Calculated properties

| Compound | Symmetry | Case | Functional | Result |
|---|---|---|---|---|
| AgCuGa2 | I-4m2 | - | r2SCAN | in-plane ρλ product 7.392 10⁻¹⁶ Ω m² |
| AgInC4N4 | P-43m | at 1.5 GPa | r2SCAN | calculated direct band gap 4.445 eV |
| beta-silver aluminate | - | -1.2% isotropic strain within the (001) plane | PBEsol | frequency of the lowest Γ-point optical mode (negative values denote imaginary frequencies) 48.93 cm⁻¹ |
| Cs2SrPb2Se4 | C2/m | - | HSE06 | calculated direct band gap 1.734 eV; reciprocal of the direction-averaged inverse hole effective mass 0.940 m_0; Hill shear modulus 8.03 GPa; E_Hill 20.81 GPa; ν_VRH 0.295; polycrystalline longitudinal sound velocity 2.279 km/s |